aqueous-phase deprotonation [Sc(C4H5O6)(H2O)6]²⁺ → [Sc(C4H4O6)(H2O)4]⁺ + H⁺ + 2 H2O, ligand, in any protonation state: L-tartrate / r²SCAN-D4/SMD//B3LYP-D4 with no outer waters and a literature proton hydration energy (remark: the same calculation in ωB97M-V/SMD missed its lab check; the method's mean absolute error on like measurements is 4.0 log units) / acid dissociation exponent at 25 °C -5.4
deprotonation of aqueous [Ce(C2H7O7P2)(H2O)7]³⁺ to give [Ce(C2H6O7P2)(H2O)7]²⁺ and H⁺, ligand, in any protonation state: 1-hydroxyethane-1,1-diphosphonate / r²SCAN-D4/SMD//B3LYP-D4 with no outer waters and a literature proton hydration energy (remark: the same calculation in ωB97M-V/SMD missed its lab check; the method's mean absolute error on like measurements is 4.0 log units) / acid dissociation exponent at 25 °C -7.9
dissociation of aqueous [Ca(C3H2O4)(H2O)7] into [Ca(C3H2O4)(OH)(H2O)5]⁻, H⁺ and H2O, ligand, in any protonation state: malonate / r²SCAN-D4/SMD//B3LYP-D4 with no outer waters and a literature proton hydration energy (remark: the same calculation in ωB97M-V/SMD missed its lab check; the method's mean absolute error on like measurements is 4.0 log units) / acid dissociation exponent at 25 °C 16.5
formation of [As(C2O4)(OH)2]⁻ from [As(C2O4)(OH)] and H2O in aqueous solution with release of H⁺, ligand, in any protonation state: oxalate / DLPNO-CCSD(T)/CBS//B3LYP-D4 plus ωB97M-V/SMD solvation with no outer waters and a literature proton hydration energy (remark: the same calculation in ωB97M-V/SMD missed its lab check; the method's mean absolute error on like measurements is 4.4 log units) / acid dissociation exponent at 25 °C 5.4
[Co(C3H4N2)2(H2O)4]²⁺(aq) ⇌ [Co(C3H4N2)2(OH)(H2O)3]⁺(aq) + H⁺(aq), ligand, in any protonation state: pyrazole / PBE0-D3(BJ)/SMD//B3LYP-D4 with 12 explicit outer waters (remark: the same calculation in ωB97M-V/SMD missed its lab check; the method's mean absolute error on like measurements is 2.2 log units) / acid dissociation exponent at 25 °C 8.9
formation of neutral [Cd(C2H6O7P2)(H2O)4] and H⁺ from the [Cd(C2H7O7P2)(H2O)4]⁺ cation in water, ligand, in any protonation state: 1-hydroxyethane-1,1-diphosphonate / PBE0-D3(BJ)/SMD//B3LYP-D4 with 12 explicit outer waters (remark: the same calculation in ωB97M-V/SMD missed its lab check; the method's mean absolute error on like measurements is 2.2 log units) / acid dissociation exponent at 25 °C -3.1
aqueous-phase deprotonation step [As(C4H4O6)(OH)] → [As(C4H3O6)(OH)]⁻ + H⁺, ligand, in any protonation state: L-tartrate / DLPNO-CCSD(T)/CBS//B3LYP-D4 plus ωB97M-V/SMD solvation with no outer waters and a literature proton hydration energy (remark: the same calculation in ωB97M-V/SMD missed its lab check; the method's mean absolute error on like measurements is 4.4 log units) / acid dissociation exponent at 25 °C 3.7
dissociation of aqueous [FeCl3(H2O)3] into [FeCl3(OH)(H2O)]⁻, H⁺ and H2O / r²SCAN-D4/SMD//B3LYP-D4 with no outer waters and a literature proton hydration energy (remark: the same calculation in ωB97M-V/SMD missed its lab check; the method's mean absolute error on like measurements is 4.0 log units) / acid dissociation exponent at 25 °C 2.0
formation of [Au(C2O4)(H2O)2]⁺(aq) from [Au(C2HO4)(H2O)3]²⁺(aq) with release of H⁺ and H2O into solution, ligand, in any protonation state: oxalate / ωB97M-V/SMD//B3LYP-D4 with 12 explicit outer waters (remark: this method missed its lab check; the method's mean absolute error on like measurements is 1.6 log units; a species may have a lower form) / acid dissociation exponent at 25 °C -5.6 / standard Gibbs free energy change for the reaction at 25 °C -32.2 kJ mol⁻¹
aqueous deprotonation reaction [Hg(C2HO4)(H2O)5]⁺ → [Hg(C2O4)(H2O)3] + H⁺ + 2 H2O, ligand, in any protonation state: oxalate / PBE0-D3(BJ)/SMD//B3LYP-D4 with 12 explicit outer waters (remark: the same calculation in ωB97M-V/SMD missed its lab check; the method's mean absolute error on like measurements is 2.2 log units) / acid dissociation exponent at 25 °C -1.5
[Y(C2H3O2)(H2O)6]²⁺(aq) ⇌ [Y(C2H3O2)(OH)(H2O)5]⁺(aq) + H⁺(aq), ligand, in any protonation state: acetate / ωB97M-V/SMD//B3LYP-D4 with 12 explicit outer waters plus a DLPNO-CCSD(T) correction found without them (remark: the same calculation in ωB97M-V/SMD missed its lab check; the method's mean absolute error on like measurements is 1.9 log units) / acid dissociation exponent at 25 °C 7.9
dissociation of aqueous [Cd(C6H4O2)(H2O)3] into [Cd(C6H4O2)(OH)(H2O)]⁻, H⁺ and H2O, ligand, in any protonation state: catecholate / LC-ωPBE-D3(BJ)/SMD//B3LYP-D4 with no outer waters and a literature proton hydration energy (remark: the same calculation in ωB97M-V/SMD missed its lab check; the method's mean absolute error on like measurements is 4.1 log units) / acid dissociation exponent at 25 °C 12.3